According to HSE, a neutral hydrogen vacancy in a sheet of HSe₂V (cell size N_atoms = 48) has an ionization energy of 6.05 eV. According to r²SCAN, the (100) surface of FrNa2Bi (Pmmn) (8.2 Å film) has an ionization energy of 3.06 eV. At the HSE level, the (110) surface of SnGe2Si2 (C2/m) (8.0 Å film, hydrogen-capped) shows an ionization energy of 5.15 eV. According to HISS, a K₂Li₂S₄Th(010) slab (C2/m, monoclinic) (6.2 Å thick) has an ionization energy of 3.90 eV. According to HSE, a CuMnSe₃Sr(110) slab (Cmcm, orthorhombic) (7.5 Å thick) has an ionization energy of 4.71 eV. At the r²SCAN level, a ClTl(110) slab (Fm-3m, cubic) (11.2 Å thick) shows an ionization energy of 5.48 eV. According to HISS+SOC, the (110) surface of TlCu3Se2 (C2/m) (11.1 Å film) has an ionization energy of 4.97 eV. According to HSE, a neutral sulfur vacancy in a sheet of Hf₃S₃Se₂Te (cell size N_atoms = 36) (remark: doubtful) has an ionization energy of 4.66 eV. At the HSE level, a HKS(100) slab (Cmcm, orthorhombic) (7.0 Å thick) shows an ionization energy of 5.15 eV. At the mTASK level, a Cd₃S₂Te(11-20) slab (P3m1, trigonal) (10.7 Å thick) shows an ionization energy of 5.55 eV. At the TM level, a (110)-oriented slab of Fr₂Se (thickness ~15 Å, K replacing the outermost Fr atoms) shows an ionization energy of 3.60 eV. According to r2SCAN+D4, the (001) surface of Ga4SiO8 (C2/m) (15.1 Å film) has an ionization energy of 6.96 eV. At the r²SCAN level, a Bi₂S₃(0001) slab (R-3c, rhombohedral) (12.4 Å thick) shows an ionization energy of 4.94 eV. According to SG4, a fluorite CaF₂(311) slab (8.2 Å thick) has an ionization energy of 6.85 eV. Experimentally, CaF2 (Fm-3m) has an ionisation energy of 11.96 eV (printed as work function, counted from valence band top). At the r²SCAN level, an ordered Si₀.₅Ge₀.₂₅Sn₀.₂₅(010) slab (Fmm2, orthorhombic) (slab thickness 9.7 Å, H-passivated) shows an ionization energy of 4.54 eV. At the HSE level, a (110)-oriented slab of KNa₂P (slab thickness of about 8 Å, indexed in the ordered cell, Na atoms nearest the surface replaced with Li) shows an ionization energy of 3.42 eV. According to HSEsol, a CaF₆Mn(100) slab (C2/m, monoclinic) (3.9 Å thick) has an ionization energy of 9.90 eV. According to N12, the (100) surface of SrCu2SiS4 (I-42m) (15.3 Å film) has an ionization energy of 4.73 eV. According to GGA-PBEsol, a Cs₂SnTe₄Zn₂(010) slab (C2/m, monoclinic) (9.0 Å thick) has an ionization energy of 3.95 eV. At the DFT-LDA level, an Al₂InNP₂(100) slab (Imm2, orthorhombic) (9.4 Å thick) shows an ionization energy of 5.68 eV. According to HISS, a neutral bromine vacancy (next to 1 Ca and 2 Pb) in a sheet of Br₆CaPb₂ (cell size N_atoms = 27) (remark: doubtful) has an ionization energy of 5.41 eV. At the GGA-PBEsol level, an ordered AlAs₀.₂₅Sb₀.₇₅(11-20) slab (P3m1, trigonal) (10.6 Å thick) shows an ionization energy of 5.03 eV. According to DFT-LDA, a freestanding sheet of ClI₂InPb (Cmcm, orthorhombic) (3-layer-thick film) has an ionization energy of 5.60 eV. At the DFT-LDA level, an AlBInSb₃(010) slab (Cm, monoclinic) (6.2 Å thick) shows an ionization energy of 4.97 eV. According to HSE, the (001) surface of padmaite (BiPdSe) (6.4 Å thick) (remark: doubtful: this k-mesh is coarse for a metal) has an ionization energy of 4.92 eV. According to r2SCAN+SOC, a HfN₂OZr(100) slab (I4mm, tetragonal) (6.0 Å thick) has an ionization energy of 4.78 eV. At the HISS level, a BaBeHP(11-20) slab (P3m1, trigonal) (13.9 Å thick) shows an ionization energy of 4.23 eV. At the vdW-DF-C09 level, a F₆KMnRb(110) slab (F-43m, cubic) (5.9 Å thick) shows an ionization energy of 6.60 eV. At the DFT-LDA level, a freestanding sheet of I₂Zr shows an ionization energy of 4.08 eV. According to GGA-PBEsol, the (010) surface of GaAl4P4As (Cm) (7.8 Å film) has an ionization energy of 5.61 eV. According to HSE03, a freestanding sheet of BiBr₆Rh has an ionization energy of 7.14 eV. At the GGA-PBEsol level, a BiO₃Y(10-11) slab (R-3, rhombohedral) (9.8 Å thick) shows an ionization energy of 5.53 eV.